Calculated properties

Hf2InN (R3m), neutral Hf vacancy (site 2 of 2), 28-atom cell; DFT (r2SCAN); density of electronic states g(E) within roughly 0.4 eV on either side of the Fermi level 0.341 states/eV per atom